Q: What does r²SCAN give for HgRb2GeO4 (space group I-4, no. 82)?
A: The field gradient Vzz (Ge) is 2.43 ×10²¹ V/m², the field gradient's asymmetry (Ge) is 0.00, the quadrupole coupling size (Ge) is 11.5 MHz, the highest NQR line (Ge) is 1.92 MHz, the field gradient Vzz (O) is 9.86 ×10²¹ V/m² and the field gradient's asymmetry (O) is 0.41.

Task: estimate the r²SCAN+rVV10 result for K3La3HfSe8 (space group R-3m).
Answer: hole mass (in the ab plane) 0.77 m_e and hole mass (along c) 6.2 m_e

Task: estimate the r²SCAN result for Ni4AgS8 (space group F-43m, no. 216).
Answer: nearest neighbours (Ni–S) 2.26 Å and nearest neighbours (Ag–S) 2.38 Å

Q: What does r²SCAN give for HfScCS (space group P-3m1, no. 164)?
A: The permittivity at 633 nm (ε1) is 7.3 and the permittivity at 633 nm (ε2) is 7.5.

Task: estimate the r²SCAN result for La7YAl8O24 (space group Pm-3m).
Answer: electron density of states mass 0.90 m_e, effective density of conduction states at 300 K 2.1e+19 per cm³, distance to the next conduction band 0.00 eV, hole mass 1.6 m_e, hole density of states mass 6.0 m_e and effective density of valence states at 300 K 3.7e+20 per cm³

Q: What does r²SCAN give for Pt4Mn (space group C2/m, no. 12)?
A: The elastic constant (C46) is 3.9 GPa.

Task: estimate the r²SCAN+U result for K3Mg2NiF9 (space group P-3m1).
Answer: distance to the next valence band of its spin 0.00 eV

Q: What does r²SCAN+U give for Ni3Mn2Nb(PO4)6 (space group P1)?
A: The electrons per atom (filled shells, P 3p) is 1.0, the band centre from the valence band top (filled shells, P 3p) is -5.45 eV, the electrons per atom (filled shells, O 2p) is 5.0 and the band centre from the valence band top (filled shells, O 2p) is -3.39 eV.

Task: estimate the r²SCAN result for Ga2Mn (space group P4/mmm, no. 123).
Answer: colour CIELAB (L*) 72, colour CIELAB (a*) -1, colour CIELAB (b*) -7 and colour CIELAB (C*) 7

Task: estimate the r²SCAN+rVV10 result for the Mössbauer signal from 121Sb nuclei in Ba4SbAs2 (space group I-42d, no. 122).
Answer: isomer shift against InSb (Sb) 0.72 mm/s, quadrupole coupling (Sb) -0.66 mm/s, field gradient Vzz (Sb) 1.50 ×10²¹ V/m² and field gradient's asymmetry (Sb) 0.00

Task: estimate the r²SCAN result for Pt3Ti5O (space group P63/mcm, no. 193).
Answer: reflectance (450 nm) 52 %, reflectance (550 nm) 50 %, reflectance (633 nm) 58 % and reflectance (650 nm) 58 %

Q: What does r²SCAN give for N2H8Ge7O15 (space group C2/c, no. 15)?
A: The electrons per atom (filled shells, Ge 4p) is 1.0, the band centre from the valence band top (filled shells, Ge 4p) is -4.25 eV, the electrons per atom (filled shells, O 2p) is 5.0 and the band centre from the valence band top (filled shells, O 2p) is -2.44 eV.